First-principles data

- tetragonal ZnCdSi2As4 (I-4): PBEsol energy of formation -0.12 eV per atom